Simulation summary

We ran DFT (r2SCAN) on RuCo$_2$Si$_6$ in No. 71 (remark: doubtful: it includes the strain energy of another functional's geometry) and found that its formation enthalpy is -0.35 eV/atom.
When TiO$_2$ in No. 154 is calculated with DFT (PBE), the formation enthalpy is -3.02 eV/atom. Experimentally, TiO2 (rutile, P42/mnm) has a formation enthalpy of -944 kJ/mol (298 K).
When NbW$_3$Se$_8$ in No. 25 is calculated with DFT (r2SCAN) (remark: doubtful: it includes the strain energy of another functional's geometry), the formation enthalpy is -0.69 eV/atom.
When ordered SnS$_{0.5}$Se$_{0.5}$ in No. 123 is calculated with PET-OMat-S (machine-learned potential), the formation enthalpy is -0.42 eV/atom.
When NaNSe$_2$ in No. 44 is calculated with rSCAN (remark: doubtful: it includes the strain energy of another functional's geometry), the formation enthalpy is 0.16 eV/atom.
When Mo2SSe2Te in P3m1 is calculated with r2SCAN+D3(BJ), the formation enthalpy is -0.68 eV/atom.
When Sr2HfNbO6 in P4/mmm is calculated with WC (remark: doubtful: it includes the strain energy of another functional's geometry), the formation enthalpy is -3.14 eV/atom.
We ran DFT (r2SCAN) on CuScF$_4$ in No. 166 and found that its formation enthalpy is -3.08 eV/atom.
When Cu2AlGaO4 in Imm2 is calculated with DFT (r2SCAN), the formation enthalpy is -1.93 eV/atom.
We ran PET-OMat-S (machine-learned potential) on Ba2CuS3 in P-6 and found that its formation enthalpy is -1.13 eV/atom.
When In4NP2As in R3m is calculated with DFT (r2SCAN) (remark: doubtful: it includes the strain energy of another functional's geometry), the formation enthalpy is -0.16 eV/atom.
We ran PBE+U on Gd$_3$MnB$_7$ in No. 63 and found that its formation enthalpy is -0.51 eV/atom.
We ran DFT (PBE) on Pb2SSe in Pmm2 and found that its formation enthalpy is -0.55 eV/atom.
We ran SevenNet-l3i5 (machine-learned potential) on CeMg2Si2-type BaPd$_2$As$_2$ and found that its formation enthalpy is -0.78 eV/atom.
We ran DFT (PBEsol) on GaBi in No. 221 and found that its formation enthalpy is 0.10 eV/atom.
We ran MACE-MPA-0 (machine-learned potential) on LiInO$_2$ in No. 123 (P4/mmm symmetry prior to optimization) and found that its formation enthalpy is -1.45 eV/atom.